Computed values

Within WC, KNaLiVSe4 (space group I-4) (remark: doubtful: the cell and its end members may not have kept one structure) is found to have an E_mix (ref. KNa2VSe4 and KLi2VSe4, both I-42m) of -5.934 meV atom⁻¹.